Simulation summary

formula & case & method & remark & mean metal–NH$_{2}$ distance for NH$_{2}$ bonded to 2 metal atoms at the negative polar face [Å] & average Bader charge of NH$_{2}$ coordinated to 2 cations on the negatively polarized surface [e] & mean M–(μ_1-NH$_{3}$) distance on the P− side [Å] & mean atoms-in-molecules (AIM) charge of NH$_{3}$ linked to 1 cation on the negatively poled face [e] & average bond length d$_{avg}$ of O coordinated to 2 metal atoms at the surface with negative polarization charge [Å] & mean QTAIM charge of O coordinated by 2 cations at the negative-polarization surface [e] \\
\hline
polar o-phase (Pca21) Hf$_{0.5}$Zr$_{0.5}$O$_{2}$ (001) film with 6 layers of metal ions and vacuum on both sides & c is the polar axis, cation planes alternate between Hf and Zr, top and bottom surfaces each gain 2 NH$_{3}$ per cell (26 Å²), face names follow the as-cut polarization & r2SCAN+rVV10 & not checked against measurements; the film left that phase as it relaxed, and what it became depends on the search & 2.19 & -0.57 & 2.34 & 0.04 & 1.99 & -1.26 \\